DFT results

When Al-substituting Ru at the [001] symmetric tilt Σ5 (310) grain boundary in CsCl-type NiAl (area per solute atom of 0.78 nm²) is calculated with DFT-r2SCAN (remark: not checked against measurements), the segregation energy at the most stable site, relative to a substitutional site in bulk NiAl (negative = favorable segregation) is -0.65 eV.